Crystal	Space group	Method	Result
orthorhombic ordered Ga$_{0.2}$Al$_{0.8}$P	Cmc2$_1$	HSE06	calculated smallest direct gap 2.54 eV; bandgap calculated with spin–orbit coupling (SOC) 2.49 eV
orthorhombic Y$_2$TaReB$_8$	Pmc2$_1$	r2SCAN	G-modulus 204 GPa; E-modulus 470 GPa